Task: estimate the an optimally tuned hybrid (PBE-based) result for tetragonal Nd2PdPtO5 (P4_2/m) (remark: 4f levels left out).
Answer: calculated excess of the least direct gap over the band gap, by the optimally tuned hybrid 0.00 eV, tuned share of exact exchange at short range 23.9 % and spread of the Wannier function that it's tuned on 1.70 Å²

Task: estimate the an optimally tuned hybrid (PBE-based, with a spin-orbit correction) result for wolframite-type scandium orthotantalate (P2/c).
Answer: calculated excess of the least direct gap over the band gap, by the optimally tuned hybrid 0.00 eV